SrTiSb<sub>2</sub> (space group R-3m)
functional: r2SCAN
volume: 28 Å³ per atom

Nb<sub>2</sub>WMo<sub>3</sub> (space group Cmmm)
functional: PBEsol
volume: 16 Å³ per atom